Computed values

* Ir1 La6 Sn2 in P-62m, hexagonal: PET-OMat-S (machine-learned potential) elastic constant C44 20.25 GPa, Voigt-Reuss-Hill Poisson ratio ν_VRH 0.367, vL (polycrystal) 2.995 km s⁻¹, aggregate shear-wave velocity VS 1.372 km s⁻¹, θD from the mean sound velocity 145.7 K
* MgTaPt2 in P4/mmm: MACE-MPA-0 (machine-learned potential) elastic constant C44 100.6 GPa, Voigt-Reuss-Hill Poisson ratio ν_VRH 0.291, vL (polycrystal) 4.044 km s⁻¹, aggregate shear-wave velocity VS 2.197 km s⁻¹, θD from the mean sound velocity 288.6 K
* As2 Au1 Cs5 in R-3m, rhombohedral: PET-OMat-S (machine-learned potential) elastic constant C44 3.83 GPa, Voigt-Reuss-Hill Poisson ratio ν_VRH 0.332, vL (polycrystal) 2.050 km s⁻¹, aggregate shear-wave velocity VS 1.029 km s⁻¹, θD from the mean sound velocity 98.95 K
* Ga4 Nb2 Ti1 in I4/mmm, tetragonal: MACE-MPA-0 (machine-learned potential) elastic constant C44 12.16 GPa, Voigt-Reuss-Hill Poisson ratio ν_VRH 0.376, vL (polycrystal) 4.875 km s⁻¹, aggregate shear-wave velocity VS 2.170 km s⁻¹, θD from the mean sound velocity 286.1 K
* In8Sn in I4/mmm: PET-OMAD-S (machine-learned potential) (remark: doubtful: it relaxed to a cell whose proportions differ from the given one's by over 8%) elastic constant C44 13.93 GPa, Voigt-Reuss-Hill Poisson ratio ν_VRH 0.441, vL (polycrystal) 2.573 km s⁻¹, aggregate shear-wave velocity VS 0.837 km s⁻¹, θD from the mean sound velocity 95.99 K
* HfCrP in P-62m: MACE-MPA-0 (machine-learned potential) elastic constant C44 124.7 GPa, Voigt-Reuss-Hill Poisson ratio ν_VRH 0.297, vL (polycrystal) 5.578 km s⁻¹, aggregate shear-wave velocity VS 2.997 km s⁻¹, θD from the mean sound velocity 410.8 K
* Rh4CuAl5 in P4/mmm: SevenNet-0 (machine-learned potential) elastic constant C44 47.30 GPa, Voigt-Reuss-Hill Poisson ratio ν_VRH 0.403, vL (polycrystal) 5.438 km s⁻¹, aggregate shear-wave velocity VS 2.193 km s⁻¹, θD from the mean sound velocity 310.6 K
* ordered Cd0.75Zn0.25S0.5Te0.5 in P3m1, trigonal: Stillinger-Weber (force field) elastic constant C44 26.71 GPa, Voigt-Reuss-Hill Poisson ratio ν_VRH 0.281, vL (polycrystal) 4.092 km s⁻¹, aggregate shear-wave velocity VS 2.258 km s⁻¹, θD from the mean sound velocity 247.3 K
* Mn2 Si1 W1 in Cmmm, orthorhombic: HSE elastic constant C44 190.2 GPa, Voigt-Reuss-Hill Poisson ratio ν_VRH 0.242, vL (polycrystal) 6.955 km s⁻¹, aggregate shear-wave velocity VS 4.060 km s⁻¹, θD from the mean sound velocity 588.6 K
* Cu1 Fe3 Sc2 in P63/mmc, hexagonal: MACE-MPA-0 (machine-learned potential) elastic constant C44 45.86 GPa, Voigt-Reuss-Hill Poisson ratio ν_VRH 0.305, vL (polycrystal) 5.534 km s⁻¹, aggregate shear-wave velocity VS 2.930 km s⁻¹, θD from the mean sound velocity 399.9 K
* Bi1 In1 Pd2 Ti2 in I-42d, tetragonal: SevenNet-0+D3(BJ) (machine-learned potential) elastic constant C44 9.33 GPa, Voigt-Reuss-Hill Poisson ratio ν_VRH 0.452, vL (polycrystal) 3.936 km s⁻¹, aggregate shear-wave velocity VS 1.162 km s⁻¹, θD from the mean sound velocity 145.1 K
* N5 Sc4 Ti1 in I4/mmm, tetragonal: PET-OMAD-S (machine-learned potential) elastic constant C44 171.3 GPa, Voigt-Reuss-Hill Poisson ratio ν_VRH 0.179, vL (polycrystal) 9.813 km s⁻¹, aggregate shear-wave velocity VS 6.137 km s⁻¹, θD from the mean sound velocity 913.3 K
* Cl1 Cs1 K2 O1 in P4/mbm, tetragonal: r²SCAN elastic constant C44 8.00 GPa, Voigt-Reuss-Hill Poisson ratio ν_VRH 0.266, vL (polycrystal) 3.446 km s⁻¹, aggregate shear-wave velocity VS 1.945 km s⁻¹, θD from the mean sound velocity 207.4 K
* Cd4ZnS4Se in R3m: PET-MAD-S 1.6 (machine-learned potential) elastic constant C44 14.39 GPa, Voigt-Reuss-Hill Poisson ratio ν_VRH 0.370, vL (polycrystal) 4.139 km s⁻¹, aggregate shear-wave velocity VS 1.881 km s⁻¹, θD from the mean sound velocity 216.5 K
* Al3 Fe2 Pt1 in P4/mmm, tetragonal: MACE-MPA-0 (machine-learned potential) elastic constant C44 115.5 GPa, Voigt-Reuss-Hill Poisson ratio ν_VRH 0.305
* Pd1 Sc2 Zr1 in P4/mmm, tetragonal: SevenNet-0 (machine-learned potential) (remark: doubtful: it relaxed to a cell whose proportions differ from the given one's by over 8%) elastic constant C44 19.47 GPa, Voigt-Reuss-Hill Poisson ratio ν_VRH 0.398, vL (polycrystal) 4.059 km s⁻¹, aggregate shear-wave velocity VS 1.671 km s⁻¹, θD from the mean sound velocity 203.3 K